formula  space group  functional  result
Pb(AsF6)F3  P-1  G0W0@r2SCAN  calculated Eg^G₀W₀ 4.73 eV
BaBe₂O₃  Fddd  HSE06  calculated Eg (direct) 5.74 eV